Computed values

SiGe3O8 [P2/m] | DFT (r2SCAN) | mean distance from the Si site to its 6 nearest neighbours: 1.805 Å
HfSiGe2O8 [C2/m] | DFT (r2SCAN) | mean distance from the Si site to its 6 nearest neighbours: 1.807 Å